Calculated properties

According to HSE06, Fe1 Ru1 Sc1 Zr1 (F-43m, no. 216) (-2.25% biaxial strain parallel to (001), zero out-of-plane strain) has a density of states within about 0.2 eV of the Fermi level of 0.358 states/eV per atom, a mean Fermi velocity of 7.596 10⁵ m/s, an energy relative to the unstrained cell of 21.36 meV/atom and a mean in-plane stress, positive in tension of -10.08 GPa.

According to r2SCAN, Al3 As2 N1 (I-4m2, no. 119) (at 4 gigapascals) has a lowest optical phonon at the zone centre (negative if imaginary) of 89.22 cm⁻¹, a mean lattice thermal conductivity at 300 K of 26.62 W/(m K), a lattice thermal conductivity across the c axis at 300 K of 31.00 W/(m K) and a mean lattice thermal conductivity at 300 K with a single isotope of each element of 26.62 W/(m K).

According to PBEsol, Zr3Al3Si2C4 (P-3m1) (on the lattice of Ti3Al3Si2C4) has a density of states within about 0.4 eV of the Fermi level of 0.292 states/eV per atom.

At the r2SCAN level, cristobalite-type AlPO4 (I-4, no. 82) shows an energy relative to the Cmcm structure of -52.33 meV/atom.